DFT results

BiSAt (No. 11) by rVV10 (remark: without LO-TO splitting) -> highest Γ-point phonon frequency 232 cm⁻¹
intermetallic TaPt8 (No. 139) by PBEsol (remark: without LO-TO splitting) -> highest Γ-point phonon frequency 180 cm⁻¹
barium ruthenium indium oxide Ba2RuInO6 (No. 225), biaxially strained by +0.5% in the (111) plane by HSE06 (remark: not the ground state; without LO-TO splitting) -> highest Γ-point phonon frequency 777 cm⁻¹
ZrSn3S7Se (P3m1) by rVV10 (remark: without LO-TO splitting) -> highest Γ-point phonon frequency 328 cm⁻¹
ordered Sn0.5Si0.5O2 (No. 13) by PBEsol (remark: without LO-TO splitting) -> highest Γ-point phonon frequency 826 cm⁻¹
gold zinc chloride Au2ZnCl4 (No. 121) by PET-OMat-S (machine-learned potential) (remark: without LO-TO splitting) -> highest Γ-point phonon frequency 262 cm⁻¹
TiMoGe2Si2 (C2) by PBEsol (remark: without LO-TO splitting) -> highest Γ-point phonon frequency 402 cm⁻¹
intermetallic TaZr4Zn3 (No. 123) by PBEsol (remark: without LO-TO splitting) -> highest Γ-point phonon frequency 194 cm⁻¹